Calculated properties

formula & space group & case & theory & remark & result \\
\hline
zinc blende AlP & F$\bar{4}$3m & Ir substituting for Al & HSE06 & spin-orbit coupling matters here, and is left out; less sure for a partly filled d or f shell & charge-state transition level (+/2+) referenced to the VBM 0.34 eV; charge-state transition level (+/2+) under the CBM 1.95 eV; charge-state transition level (0/+) referenced to the VBM 0.98 eV; charge-state transition level (0/+) under the CBM 1.30 eV; charge-state transition level (−/0) referenced to the VBM 1.57 eV; charge-state transition level (−/0) under the CBM 0.71 eV \\
gaseous Co(CO)2(NO)(NMe3) & - & name: dicarbonyl(nitrosyl)(trimethylamine)cobalt & G0W0@ωB97X-D3(BJ)//ωB97X-D3(BJ) & not checked against measurements; spin-contaminated & IE of occupied level 31, numbered from the top with degenerate levels merged 34.7 eV \\
dissociation of adsorbed CH$_3$CH(CH$_3$)OH into adsorbed CH$_3$CH(CH$_3$)O and H on F-precovered Mo(110) (10.7 F atoms per nm²) & - & surface cell area 1.12 nm² & harmonic transition-state theory on r2SCAN+rVV10//rev-vdW-DF2 & the same calculation in rev-vdW-DF2 missed its lab check on clean surfaces' barriers; the layer has a lower arrangement that the search missed; the barrier may be too high, as the path starts above the reactants' lowest state; any barrier to entering the layer is left out; may be too fast, as any rise to the separated fragments isn't counted & log10 of the reactive sticking probability at 300 °C, assuming no blocking by the layer 0.0 \\
zinc blende CdTe & F$\bar{4}$3m & Be substituting for Cd & r2SCAN+rVV10 & - & QTAIM charge of the Be atom with the defect in the 0 charge state 1.55 e \\